Calculated properties

compound	space group	method	result
La2GeSi	Pmc21	PBEsol	E_f -0.81 eV/atom
MnNi5	Cmmm	PBEsol	total magnetic moment per atom 0.98 μ_B/atom